At the DFT (r2SCAN) level, the (312) surface of MnCo2Ga4 (P4/mmm) shows a specific surface energy of 1.56 J/m².